Calculated properties

Calculations on rhombohedral (R3m) InGaZnO4 in which 6.25% of the Ga is replaced by Sb ([Sb] = 7.7×10²⁰ cm⁻³) (Ga and Zn on separate crystal planes, periodically arranged neutral dopants, cell fixed to the undoped r2SCAN one, spin-orbit interaction omitted) with r²SCAN (remark: not checked against measurements; one dopant per cell can't show mixed charge states) yield a number of free carriers per dopant in the host's bands of 0.00.
With TASK on r2SCAN geometries, we obtain for In-site-doped In2O3 (Ia-3) with [Ga]/([Ga] + [In]) = 3.12% (9.5×10²⁰ cm⁻³) (neutral dopant in a periodic supercell, site coordinated by 6 O, undoped r2SCAN lattice parameters, site symmetry -3, without SOC) (remark: not checked against measurements; another form is close in energy, and other methods may prefer it) a number of free carriers per dopant in the host's bands of 0.00.
Calculations on ZnO (space group P63mc) doped with 1.2×10²¹ cm⁻³ S (2.78% of the O sublattice) (regularly spaced neutral dopants, constrained to the pristine r2SCAN cell, no SO coupling) with LAK on r2SCAN geometries (remark: not checked against measurements) yield a number of free carriers per dopant in the host's bands of 0.00.
Calculations on heavily doped InGaZnO4 (R3m) in which 1.4×10²¹ selenium atoms per cm³ replace 2.78% of the oxygen atoms (crystal with Ga and Zn in separate layers, periodic array of neutral dopants, site beside 1 Ga and 3 Zn, at the undoped r2SCAN lattice, site symmetry m, no spin-orbit coupling) with TASK on r2SCAN geometries (remark: not checked against measurements; another form is close in energy, and other methods may prefer it) yield a number of free carriers per dopant in the host's bands of 0.00.